First-principles data

## Cs2PtAuO6 [Fm-3m], on the lattice of Cs2PtAuF6
PW91 results
electronic density of states near the Fermi level (within about 0.2 eV): 1.510 states/eV per atom